Computed values

AsCl3, sheet
functional: HSE
ionization potential: 7.85 eV